With r²SCAN+rVV10, we obtain for cubic Mg$_3$CdSe$_4$ (#215) a lattice thermal conductivity in its best direction at 300 K by the Boltzmann equation in r2SCAN of 8.50 W/(m K). Calculations on the hexagonal silicon monoselenide (10-10) surface (#186) with r²SCAN yield a surface energy of 0.07 J/m2. With r²SCAN+rVV10, we obtain for the hexagonal KAcS$_2$ (10-12) surface (#194) a surface energy of 0.67 J/m2. With r²SCAN, we obtain for tetragonal HfTi$_2$TaN$_4$ (#139) a density of 10.23 g/cm³, an energy above competing phases of 98 meV/atom, a cohesive energy of 7.05 eV/atom and a states at Fermi level of 0.42 per eV per atom.